Calculated properties

pristine Cu2O(111), N atom (in C8H21N2Si; bonded to 2 C and Si, and to Cu of the surface) of reacted SiH2(NEt2)2 (split into C8H21N2Si (on Cu and O) and H (on Cu)), coverage 0.81 per nm²
functional: r²SCAN+rVV10
remark: another termination may be more stable; the surface is metastable, as it has a lower form; includes a rearrangement of the slab; other products may be lower
bond length N-C: 1.50 Å
bond length N-Si: 1.81 Å
bond length N-Cu (to the surface): 1.96 Å
height above the adsorbate-free surface's top heavy atom: 1.4 Å

hydroxylated monoclinic HfO2(-111), with 2.3 terminal OH and 2.3 bridging OH per nm², N atom (in C6H18N3Sn; bonded to 2 C and Sn) of the adsorbed product of the step O-H* + Sn(NMe2)4 → O-Sn(NMe2)3* + HNMe2, coverage 0.76 per nm²
functional: r²SCAN+rVV10
remark: the product may have lower forms
bond length N-C: 1.45 Å
bond length N-Sn: 2.05 Å
height above the adsorbate-free surface's top heavy atom: 2.9 Å